Calculated properties

HSE06 run on 4H-carborundum, S–N defect pair (S_C–N_C), 4H polytype, charge 0, spin 1/2, on the hexagonal site of C and the quasi-cubic site of C, about Cs symmetry, nucleus: Si with 4 C at 1.88 to 1.90 Å, 2.75 Å from the atom with the most spin, mean of 2 alike (remark: probably depends on the cell's size) finished: N↑ − N↓ in the atom's Voronoi cell = 0.061 electrons, PAW-sphere s spin population of the atom = 0.002 electrons, p-projected spin magnetization within the atom's PAW sphere = 0.004 electrons, d-orbital spin population in the atom's PAW sphere = 0.013 electrons
r²SCAN on HSE06 geometries run on β-Si3N4 in P63/m, interstitial Rh, charge 0, spin 1/2, about C1 symmetry, nucleus: Si with 4 N at 1.74 to 1.76 Å, 2.52 Å from the atom with the most spin finished: N↑ − N↓ in the atom's Voronoi cell = -0.009 electrons
HSE06 run on sapphire (aluminum(III) oxide), F–Ca defect pair (F_O–Ca_Al), charge +1, spin 1/2, about C1 symmetry, nucleus: Ca with 5 O at 2.07 to 2.30 Å and 1 F at 2.10 Å, part of the defect, 4.06 Å from the atom with the most spin finished: N↑ − N↓ in the atom's Voronoi cell = 0.014 electrons, PAW-sphere s spin population of the atom = 0.003 electrons, p-projected spin magnetization within the atom's PAW sphere = 0.006 electrons, d-orbital spin population in the atom's PAW sphere = 0.007 electrons
DD-PBE0 on HSE06 geometries run on HfO2 in Pca21, C on O's site next to La on Hf's site, charge 0, spin 1/2, on the O site with 4 Hf at a mean 2.18 Å, about C1 symmetry, nucleus: Hf with 7 O at 1.99 to 2.61 Å and 1 C at 2.14 Å, 2.14 Å from the atom with the most spin (remark: the electron may be partly the host's own) finished: N↑ − N↓ in the atom's Voronoi cell = 0.002 electrons
PBEsol on HSE06 geometries run on zinc-blende Si0.5Ge0.5, Ag at the Si position (Ag_Si), an ordered alloy, charge +1, spin 1, about Cs symmetry, nucleus: Ge with 3 Si at 2.38 to 2.39 Å and 1 Ag at 2.52 Å, with the most spin finished: N↑ − N↓ in the atom's Voronoi cell = 0.213 electrons
r²SCAN on HSE06 geometries run on rutile SnO2 in P42/mnm, Mn on Sn's site, charge 0, spin 3/2, about D2h symmetry, nucleus: Mn with 6 O at 1.94 to 1.96 Å, part of the defect and with the most spin finished: N↑ − N↓ in the atom's Voronoi cell = 2.913 electrons
PBEsol on HSE06 geometries run on diamond cubic Si in Fd-3m, Pt on Si's site next to S on Si's site, charge 0, spin 1, about C3v symmetry, nucleus: Pt with 3 Si at 2.32 to 2.33 Å and 1 S at 2.42 Å, part of the defect and with the most spin (remark: the ground state is unsure; a mean over unlike nuclei or directions; not a gapped ground state in this method; sensitive to the k-mesh) finished: N↑ − N↓ in the atom's Voronoi cell = 0.232 electrons
HSE06 run on monoclinic ZrO2 in P21/c, Hf on Zr's site next to interstitial O, charge +1, spin 1/2, about C1 symmetry, nucleus: Zr with 8 O at 2.10 to 2.30 Å, 2.19 Å from the atom with the most spin (remark: this charge is never the stable one) finished: N↑ − N↓ in the atom's Voronoi cell = -0.014 electrons, PAW-sphere s spin population of the atom = -0.002 electrons, p-projected spin magnetization within the atom's PAW sphere = -0.001 electrons, d-orbital spin population in the atom's PAW sphere = -0.010 electrons
DD-PBE0 on HSE06 geometries run on zinc-blende gallium monoarsenide in F-43m, cubic, Ga–As defect pair (Ga_As–As_Ga), charge +1, spin 1/2, about Cs symmetry, nucleus: Ga with 4 As at 2.45 to 2.47 Å, 6.17 Å from the atom with the most spin, mean of 2 alike (remark: probably depends on the cell's size; sensitive to the k-mesh) finished: N↑ − N↓ in the atom's Voronoi cell = 0.018 electrons
HSE06 run on ordered Hf0.5Zr0.5O2 in Pc, monoclinic, N–F defect pair (N_O–F_O), polar orthorhombic phase, Hf and Zr in alternate (001) planes, charge +1, spin 1/2, on the O site with 1 Hf and 2 Zr at a mean 2.11 Å and the O site with 2 Hf and 1 Zr at a mean 2.11 Å, about C1 symmetry, nucleus: Hf with 5 O at 2.04 to 2.20 Å, 1 N at 2.17 Å and 1 F at 2.31 Å, 2.17 Å from the atom with the most spin (remark: this charge is never the stable one) finished: N↑ − N↓ in the atom's Voronoi cell = -0.007 electrons, PAW-sphere s spin population of the atom = -0.001 electrons, d-orbital spin population in the atom's PAW sphere = -0.010 electrons
r²SCAN on HSE06 geometries run on wurtzite aluminium nitride in P6_3mc, hexagonal, Zn–Mg defect pair (Zn_Al–Mg_Al), charge -1, spin 1/2, about Cs symmetry, nucleus: N with 4 Al at 1.88 to 1.90 Å, 2.95 Å from the atom with the most spin, mean of 2 alike finished: N↑ − N↓ in the atom's Voronoi cell = 0.027 electrons
PBEsol on HSE06 geometries run on zircon-type ZrSiO4, oxygen divacancy (Vac_O–Vac_O), charge +1, spin 1/2, about C2v symmetry, nucleus: Zr with 6 O at 2.11 to 2.23 Å, 2.95 Å from the atom with the most spin finished: N↑ − N↓ in the atom's Voronoi cell = 0.162 electrons
r²SCAN on HSE06 geometries run on quartz-type germanium(IV) oxide, F–F defect pair (F_O–F_O), charge +1, spin 1/2, about C1 symmetry, nucleus: Ge with 4 O at 1.73 to 1.74 Å, 3.39 Å from the atom with the most spin (remark: this charge is never the stable one) finished: N↑ − N↓ in the atom's Voronoi cell = 0.018 electrons
HSE06 run on zircon-type hafnium(IV) silicate, Ti–Al defect pair (Ti_Hf–Al_Si), charge 0, spin 1/2, about Cs symmetry, nucleus: Si with 4 O at 1.61 to 1.64 Å, 3.88 Å from the atom with the most spin finished: N↑ − N↓ in the atom's Voronoi cell = 0.000 electrons
HSE06 run on wurtzite gallium mononitride, Fe–Cd defect pair (Fe_Ga–Cd_Ga), charge -1, spin 5/2, about Cs symmetry, nucleus: Fe with 4 N at 1.90 to 1.99 Å, part of the defect and with the most spin finished: N↑ − N↓ in the atom's Voronoi cell = 4.114 electrons, PAW-sphere s spin population of the atom = 0.017 electrons, p-projected spin magnetization within the atom's PAW sphere = 0.090 electrons, d-orbital spin population in the atom's PAW sphere = 3.917 electrons